Simulation summary

According to LC-ωPBE-D3(BJ)/SMD//B3LYP-D4 with no outer waters and a literature proton hydration energy, the ionization of [WO<sub>2</sub>(C<sub>2</sub>H<sub>3</sub>O<sub>2</sub>)(OH)(H<sub>2</sub>O)<sub>2</sub>] in water to its conjugate base [WO<sub>2</sub>(C<sub>2</sub>H<sub>3</sub>O<sub>2</sub>)(OH)<sub>2</sub>(H<sub>2</sub>O)]⁻ and H⁺ (ligand, in any protonation state: acetate) (remark: the same calculation in ωB97M-V/SMD missed its lab check; the method's mean absolute error on like measurements is 4.1 log units) has a pKa at 25 °C of 1.7. At the HSE06 on r2SCAN geometries level, an In atom (bonded to 6 O at 2.06 to 2.55 Å) in amorphous InZnO_x (In/Zn = 1/5) (pristine structure from quench run 3) (remark: such values missed their lab check, which had only other elements; a learned potential made the glass) shows a quadrupole coupling C_Q of ¹¹⁵In of 190 MHz. According to r²SCAN, a Zn atom (bonded to 4 O; 3.38 Å from the defect) at interstitial H (charge -1; as a hydroxyl; nearest metals Zn at 2.6 Å, In at 2.7 Å, In at 3.0 Å, In at 3.1 Å and In at 3.1 Å) in amorphous In-Ga-Zn oxide (In:Ga:Zn = 2:1:1) (remark: not checked against measurements; a learned potential made the glass; metals trap two of the electrons, and in HSE06 such forms are almost never as stable as charge +1; includes a lasting rearrangement of the glass; without the cell's charged background, about 0.2 eV higher per unit of positive charge; with the core hole its sign may differ) has an initial-state Zn 1s binding-energy shift (relative to its element's mean in the defect-free film) of -0.25 eV and an initial-state Zn 1s binding-energy shift (relative to the same atom without the defect) of -0.05 eV. According to PBEsol on HSE06 geometries, the complex formed by sulfur replacing oxygen and an oxygen vacancy in monoclinic HfO<sub>2</sub> (space group P2<sub>1</sub>/c, #14) (charge +1, spin 1/2, on the O site with 3 Hf at a mean 2.08 Å and the O site with 3 Hf at a mean 2.08 Å, about C1 symmetry, nucleus: Hf with 5 O at 2.07 to 2.16 Å and 1 S at 2.37 Å, 3.56 Å from the atom with the most spin) has a net spin on the atom (in its Voronoi cell) of 0.123 electrons. At the rev-vdW-DF2 level, the band of the antisymmetric deformation of CH3 bonded to Si (the lower in wavenumber of 2 such; one mode per cell) at the reacting site after the step SiMe3* → SiMe2* + Me* (earlier: SiMe3(NMe2) dissociates at its bond to NMe2) on bare Ru(0001) surface (in-plane cell area of 1.0 nm²) (remark: such values missed their lab check in r2SCAN+rVV10; the product may have lower forms) shows a harmonic wavenumber of 1308 cm-1. According to RPBE, an ordered alloy with Mo substituting for 1 of 8 Ti atoms in TiN (space group Fm-3m, #225) (neutral Ti7MoN8 cell of symmetry Fm-3m, in tension along [100], other stresses relaxed) has a true tensile stress (at 15% tensile strain) of 28.0 GPa and a true tensile stress (at 17.5% tensile strain) of 27.0 GPa. At the transition-state theory on PBEsol with r2SCAN+rVV10's prefactor level, a single Ag atom adsorbed at an A-type, square-microfaceted step of Zn(0001) (remark: the same calculation in r2SCAN+rVV10 missed its lab check on barriers) shows a rate per path of hopping along the step's foot (25 °C) of 1e+08 s⁻¹, a rate per path of hopping along the step's foot (100 °C) of 7.6e+08 s⁻¹, a rate per path of hopping along the step's foot (250 °C) of 7.4e+09 s⁻¹ and a rate per path of hopping along the step's foot (400 °C) of 2.6e+10 s⁻¹. At the optB88-vdW//rev-vdW-DF2 level, the reaction Hf(N(CH3)2)3(NH3)* → Hf(N(CH3)2)3(NH2)* + H* on Hf/N-terminated HfN(100) (remark: this method puts whole depositions too far uphill) shows a reaction energy (each species adsorbed separately) of -1.97 eV. At the ωB97M-V//ωB97X-D3(BJ) level, the gas-phase dissociative ionization e⁻ + Co(CO)(NO)(thf) → Co(NO)(thf) + CO⁺ + 2 e⁻ (thf: tetrahydrofuran) (remark: not checked against measurements; spin-contaminated) shows a thermochemical threshold energy at 0 K of 15.45 eV. According to r²SCAN, an In atom (bonded to 6 O; 3.19 Å from the defect) at an O vacancy with one H 2.4 Å away (charge -1; as H on metal; the missing O was bonded to 2 Ga and 1 Zn; the metals nearest to the vacant site are Zn at 1.4 Å, Ga at 1.4 Å, Ga at 2.0 Å, Zn at 3.4 Å and Zn at 3.7 Å) in a-InGaZnO<sub>4</sub> (cooling rate 3 K/ps) (remark: such values missed their lab check, which had only other elements; a learned potential made the glass; it may ionize in a larger cell; metals trap two of the electrons, and in HSE06 such forms are almost never as stable as charge +1) has a quadrupole coupling C_Q of ¹¹⁵In of -127 MHz and a field-gradient asymmetry η of 0.49. According to GGA-PBEsol, the step running along the [0001] direction on the (10-10) facet of Co (space group P6<sub>3</sub>/mmc, #194) (average over 9-fold coordinated Co atoms (cutoff 2.92 Å) on the unreconstructed (2-1-10) vicinal surface, monolayer-high steps, 3.7 Å wide terraces with closely spaced top two planes, edge termination second lowest in PBEsol energy, with 5-fold coordinated Co as its least coordinated atom) has an outward displacement from the bulk site (normal to the vicinal surface) of 0.00 Å, a mean change in its bond lengths from the bulk of -1.0 %, a centre of its occupied d states (relative to the Fermi level) of -2.10 eV and an atomic magnetic moment of 1.69 μB. According to optB88-vdW on rev-vdW-DF2 geometries, an ordered monolayer of the amine C6H7N (R-NH2 → RNH2*, R = phenyl) on pristine MgO(100) (packing density 3.79 molecules/nm², 2 per supercell) (remark: this kind of calculation missed its lab check; such changes were mostly too negative) has a change in work function on coating (the step in the vacuum level, with no band bending) of -0.56 eV. At the RPBE at r2SCAN's lattice level, Al on Sc's site next to F on O's site in cubic Sc2O3 (space group Ia-3) (charge +1, C1 symmetry, atom: the defect's Al, with 5 O and 1 F as neighbours) shows a single-atom (Einstein) wavenumber (stiffest axis, with all other atoms held) of 407 cm-1. According to RPBE on r2SCAN geometries, one impact of a neutral 25 eV He atom on Si(100)-(2×1), with one Br on each dimer atom (incident along the normal, aimed at a point 0.1 Å from the highest Si atom, on a line that passes 0.77 Å from Br 2.1 Å above the top and 0.10 Å from Si at the top, slab at 0 K, at the moment of the greatest force on the projectile) (remark: not checked against measurements; one trajectory, not a mean) has a potential energy (relative to the slab at rest and the projectile far away) of 14.25 eV. At the ωB97M-V/SMD//B3LYP-D4 level, the second intermediate in the aqueous cleavage of the Si-N bond of Si(OSiH3)3-NHSiH3 (a cluster model of silicon oxynitride) by F⁻ with NH4⁺ (3 further explicit waters, etchant at 1 mol/L, its parts already together, associative path; at this point: adduct) shows a Si-N Wiberg bond order (bond to the leaving group) of 0.44, an intrinsic atomic orbital charge on the central Si of 1.88 e, an intrinsic atomic orbital charge on the leaving N of -0.95 e and a Si-F Wiberg bond order (new bond) of 0.48. At the HSE06 on r2SCAN geometries level, an O atom (bonded to 3 Ga at 1.86 to 2.01 Å) in amorphous Ga<sub>2</sub>O<sub>3</sub> (pristine structure from quench run 5) (remark: such values missed their lab check; a learned potential made the glass) shows a quadrupole coupling C_Q of ¹⁷O of 7.15 MHz. At the r²SCAN level, interstitial germanium diffusion in HfSiO<sub>4</sub> (space group I4<sub>1</sub>/amd, #141) (path: the lowest for long-range travel along one line, charge +4) (remark: depends on the cell's size; a rival form or path lies close; not checked against measurements) shows a migration volume (positive if pressure raises the barrier) of -0.9 Å³, a slope of the migration barrier with tensile biaxial strain in the (001) plane of 8 meV/%, a slope of the migration barrier with tensile strain under uniaxial stress along [100] (minimum over orientations) of -25 meV/% and a slope of the migration barrier with tensile strain under uniaxial stress along [100] (maximum over orientations) of 33 meV/%. At the r2SCAN+rVV10 level, the reaction Si-O + H2 → Si-H + H-O of one molecule with one Si-O bond in glassy SiO<sub>2</sub> of low density (local environment of one typical 1.62 Å bond before the molecule approaches: 4 O around the attacked Si, 2 Si around the departing O, with a 129° bond angle at the latter) (remark: the glass is a bond-switching model) shows a Bader charge of the attacked Si of 3.26 e and a Bader charge of the leaving O of -1.62 e. According to LAK on r2SCAN geometries, an H atom (neighbours Zn at 1.71 Å (which has 3 O), In at 1.96 Å (5 O); nearest O at 2.69 and 2.70 Å) at an O vacancy holding one H (charge -1; as H on metal; the missing O was bonded to 2 In and 2 Zn; nearest metals Zn at 1.9 Å, In at 2.1 Å, In at 2.3 Å, Zn at 2.7 Å and Zn at 3.2 Å) in amorphous InZnO_x (In/Zn = 1/2) (remark: such values missed their lab check, which had only other elements; a learned potential made the glass; it may ionize in a larger cell; metals trap two of the electrons, and in HSE06 such forms are almost never as stable as charge +1) has a quadrupole coupling C_Q of ²H of 0.068 MHz and a field-gradient asymmetry η of 0.06. At the LAK on r2SCAN geometries level, InN (space group P63mc) doped with 2.0×10²¹ cm⁻³ S (6.25% of the N sublattice) (neutral dopants in a periodic supercell, undoped r2SCAN lattice parameters, without SOC) (remark: the same calculation in HSE06 missed its lab check) shows a rise of the absorption edge (undoped host with as many electrons in rigid bands) of 2.276 eV, an optical effective mass (undoped host with as many electrons in rigid bands) of 0.556 m_e and a unscreened plasma energy (undoped host with as many electrons in rigid bands) of 2.23 eV. According to r2SCAN ΔSCF on r2SCAN+rVV10 geometries, a C atom (bonded to 2 H, N and C; one of 4 alike) of intact adsorbed Hf(NEtMe)4 on pristine Ir(111) (coverage 0.63 × 10¹⁴ cm⁻²) (remark: not checked against measurements) has an initial-state part of the C 1s shift (relative to C bonded to 2 H, N and C in gaseous Hf(NEtMe)4, after adding the adsorbate-free surface's work function) of 1.66 eV. According to r²SCAN, Cd migration by the interstitial mechanism in Ti5Si3 (space group P63/mcm) (remark: a structure wasn't relaxed in its final electronic state) has a magnetic moment of Cd (in the lowest state) of 0 μB, a relaxation volume (in the lowest state) of 21.2 Å³, a shortest Cd-Ti distance (in the lowest state) of 2.69 Å and a shortest Cd-Si distance (in the lowest state) of 2.97 Å. According to r2SCAN+rVV10 with HSE06 band edges + a hydrogenic model with r2SCAN's band mass, a potassium interstitial in wurtzite CdSe (μ_K − μ_K(elemental) = 0 eV) (remark: a lower state may be missing; not checked against measurements) has a formation energy with Fermi level at valence band top (charge 0) of -0.43 eV. At the HSE level, polar Pca2₁ HfO<sub>2</sub> with cation-site fractions of 3.12% Mg and 6.25% Ta (fully relaxed, one Hf<sub>29</sub>Ta<sub>2</sub>MgO<sub>64</sub> special quasirandom structure (SQS), single-domain, x_1 along the long axis and x_3 along P, with P referenced to fluorite) (remark: not checked against measurements) shows an elastic constant C44 of 97 GPa, an elastic constant C55 of 87 GPa and an elastic constant C66 of 130 GPa.